According to r2SCAN+rVV10, Cd2(C4O4)(OH)2 in Pbca has a calculated min. direct gap of 2.47 eV.
At the GW (G0W0@r2SCAN) level, Hf3ZrO8 in P1 shows a calculated min. direct gap of 6.48 eV, a renormalisation factor Z at the valence-band maximum of 0.77, a QP weight at the CBM of 0.82, a calculated SOC-corrected band gap of 6.17 eV and a calculated direct band gap with SOC of 6.46 eV.
According to HSE, C4S3Cl4 in P-1 has a calculated min. direct gap of 3.03 eV and a calculated SOC-corrected band gap of 2.92 eV.
According to HSE, the cesium aluminum hydride Cs3AlH6 in Fm-3m has a calculated min. direct gap of 3.93 eV and a calculated SOC-corrected band gap of 3.41 eV.
According to HSE, rhombohedral perovskite KNbO3 has a calculated min. direct gap of 4.63 eV and a calculated SOC-corrected band gap of 3.65 eV.
At the r2SCAN+U level, the barium zinc nickel fluoride BaZnNiF7 in P21/c shows a calculated min. direct gap of 1.04 eV.
According to HSE, Mg2Si5N8 in Cc has a calculated min. direct gap of 4.77 eV and a calculated SOC-corrected band gap of 4.69 eV.
According to HSE, KFeO2 in Pbca has a calculated min. direct gap of 4.73 eV.